Simulation summary

We ran r2SCAN on MnFeGe2 (space group Pmm2) and found that its ρ is 7.20 g/cm³, its energy relative to the most stable decomposition products is 60 meV per atom, its E_coh is 3.97 eV/atom and its DOS at E_F is 0.44 per eV per atom.

We ran r²SCAN+rVV10 on RuS6Ti3 (space group R-3) and found that its ρ is 4.31 g/cm³, its E_coh is 5.41 eV/atom and its DOS at E_F is 0.508 per eV per atom.